DFT results

compound & symmetry & functional & remark & energy of mixing from Cs2AgInCl6 and Cs2AgInBr6 in the Fm-3m structure [meV/atom] \\
\hline
orthorhombic Cs2AgInBr3Cl3 & Fmm2 & WC & doubtful: it includes the strain energy of another functional's geometry & 6.450 \\